First-principles data

When Ti3Ta5C4 [R3m, rhombohedral] is calculated with r2SCAN, the volume is 13.6 Å³/atom.
We ran r2SCAN on the (210) surface of Y2InGe2 [P4/mbm] and found that its surface energy is 0.85 J/m2.
We ran r2SCAN+rVV10 with HSE06 band edges on F-43m aluminum phosphide (110) with a R-3m Sr3P2O8(0001) overlayer and found that its valence offset (film less substrate) is 0.288 eV and its conduction offset (film less substrate) is 5.56 eV.
We ran HSE06 with spin–orbit coupling on In0.8125Ga0.1875As/Al0.625Ga0.375As0.4375Sb0.5625, strained to In0.75Al0.25As (001) and found that its electron barrier from the first layer into the second is 1.15 eV, its hole barrier from the first layer into the second is -0.157 eV, its calculated first layer's gap is 0.406 eV and its calculated second layer's gap is 1.40 eV.
When InZrTe [P4/nmm, tetragonal] is calculated with r2SCAN, the density is 7.59 g/cm³, the energy above competing phases is 55 meV/atom, the cohesive energy is 4.15 eV/atom and the states at Fermi level is 0.50 per eV per atom.
We ran r2SCAN+rVV10 on P42/nmc zirconia(101) deposited on F-43m silicon carbide (111)B, coincidence cell 2 and found that its work of separation is 2.22 J/m², its shortest distance across is 1.48 Å and its interface dipole is -1.38 eV.
We ran r2SCAN+rVV10 with HSE06 band edges on vanadium(110)/ZrO2-terminated barium zirconate (001) and found that its electron barrier is 0.776 eV.
When Cmcm silver copper sulfide (110) with a Fm-3m sodium chloride (100) overlayer, coincidence cell 2 is calculated with r2SCAN+rVV10 with HSE06 band edges, the valence offset (film less substrate) is -4.12 eV and the conduction offset (film less substrate) is 1.43 eV.
We ran r2SCAN+rVV10 with HSE06 band edges on P42/mnm Ti2N(111) on Pnma Sb2S3(100) (remark: this method failed a lab check: a barrier's change between two metals on one substrate) and found that its electron barrier is 0.947 eV and its hole barrier is 0.838 eV.
We ran r2SCAN on the SiGe(001)–thallium interface and found that its interface energy is 0.770 J/m².
We ran r2SCAN+rVV10 on Fm-3m platinum(100) deposited on I41/a strontium molybdate (001) (remark: this method failed a lab check: work of separation) and found that its work of separation is 0.849 J/m².
We ran r2SCAN on Zr9O10 [Amm2, orthorhombic] and found that its calculated band gap is 0.16 eV.